Calculated properties

According to r2SCAN + T-matrix and Boltzmann transport, Cd replacing Si in β-silicon nitride [P6_3/m, no. 176] (defects of charge -2 at 1×10²⁰ cm⁻³, no scattering by free electrons or holes, mean over crystal directions) (remark: this method missed its lab check on dopants that give free carriers; the defect's scattering is probably a little low; this method makes the pure crystal's conductivity far too high) has an added lattice thermal resistivity Δ(1/κL) at 300 K of 14 m K/kW.